DFT results

ZrCo₄Ni (F4̄3m); r²SCAN; distance between nearest cobalt atoms 2.36 Å; nearest-neighbour bond length d(Co–Ni) 2.78 Å; nearest-neighbour bond length d(Zr–Co) 2.78 Å